DFT results

Within r2SCAN+rVV10, CaPo in Fm-3m is found to have a formation enthalpy of -1.63 eV per atom.

PbThTe3 in Pnma was studied in r2SCAN+rVV10, where its formation enthalpy equals -1.02 eV per atom.

NbAsS2 in R-3m was studied in r2SCAN, where its formation enthalpy equals -0.90 eV per atom.

Within HSE06+D3, orthorhombic aluminium oxybromide (AlOBr) in Pmmn is found to have a formation enthalpy of -2.29 eV per atom.

orthorhombic Ti7N8 in Cmmm was studied in r2SCAN, where its formation enthalpy equals -1.82 eV per atom.

ZnAl2S4 in P21/m was studied in r2SCAN+rVV10, where its formation enthalpy equals -1.18 eV per atom.

rhombohedral ScZnAsO in R-3m was studied in HSE06+D3, where its formation enthalpy equals -1.81 eV per atom.

cubic LaErAl4 in F-43m was studied in r2SCAN, where its formation enthalpy equals -0.52 eV per atom.

trigonal RbAlP2O6F2 in P-3m1 was studied in r2SCAN, where its formation enthalpy equals -2.82 eV per atom.

Within r2SCAN, tetragonal ThCo2GeAs in I4mm is found to have a formation enthalpy of -0.66 eV per atom.

NdRh3B in Pm-3m was studied in r2SCAN, where its formation enthalpy equals -0.75 eV per atom.

Within r2SCAN+rVV10, rhombohedral YGa3Br6 in R3 is found to have a formation enthalpy of -1.12 eV per atom.

Within r2SCAN+rVV10, cubic BaIrP in P213 is found to have a formation enthalpy of -1.08 eV per atom.

rhombohedral potassium germanium triiodide (KGeI3) in R3c was studied in r2SCAN+rVV10, where its formation enthalpy equals -0.83 eV per atom.

Within r2SCAN+rVV10, CsCl-type strontium monotelluride in Pm-3m is found to have a formation enthalpy of -1.79 eV per atom.

Within r2SCAN, orthorhombic Hf2Ga3Sb in Cmcm is found to have a formation enthalpy of -0.48 eV per atom.

tetragonal IrGaSn in P4/nmm was studied in r2SCAN, where its formation enthalpy equals -0.29 eV per atom.

Within HSE06+D3, tetragonal BeAl2Te4 in I-42m is found to have a formation enthalpy of -0.39 eV per atom.

Within r2SCAN+rVV10, cubic MgInF3 in Pm-3m is found to have a formation enthalpy of -2.99 eV per atom.

rhombohedral CsPd3Te2 in R-3m was studied in r2SCAN+rVV10, where its formation enthalpy equals -0.04 eV per atom.

Within r2SCAN+rVV10, Ca2Mg2CuP3 in P63/mmc is found to have a formation enthalpy of -1.07 eV per atom.

tetragonal CsAcBe4N4 in P4/nbm was studied in r2SCAN+rVV10, where its formation enthalpy equals -1.15 eV per atom.

Within r2SCAN+rVV10, Ra2CuO2I in R-3m is found to have a formation enthalpy of -2.05 eV per atom.

hexagonal AcPd2Ga3 in P6/mmm was studied in r2SCAN, where its formation enthalpy equals -0.75 eV per atom.

Within r2SCAN, tetragonal LaLu3Ir4 in P4/mmm is found to have a formation enthalpy of -0.89 eV per atom.

Rb2BaW2O8 in R-3m was studied in r2SCAN, where its formation enthalpy equals -2.60 eV per atom.

Within r2SCAN, triclinic Zr4FeAl3 in P1 is found to have a formation enthalpy of -0.35 eV per atom.

Within PBE, orthorhombic BaCa2Au3 in Cmcm is found to have a formation enthalpy of -0.75 eV per atom.

orthorhombic KLuSnO4 in Pnma was studied in r2SCAN+rVV10, where its formation enthalpy equals -2.64 eV per atom.

Within r2SCAN, monoclinic dysprosium orthotantalate (DyTaO4) in P2/c is found to have a formation enthalpy of -3.59 eV per atom.

tetragonal BaIrAl in P4/nmm was studied in r2SCAN+rVV10, where its formation enthalpy equals -0.57 eV per atom.

Sc2O3 in R-3c was studied in r2SCAN, where its formation enthalpy equals -3.82 eV per atom. Measurements on Sc2O3 (Ia-3) find a formation enthalpy of -1908 kJ/mol.